First-principles data

Task: estimate the DFT-HSE06 result for Ba4SbAsH2 (#74).
Answer: mean separation ⟨d⟩ between arsenic and its 14 closest neighbors 3.697 Å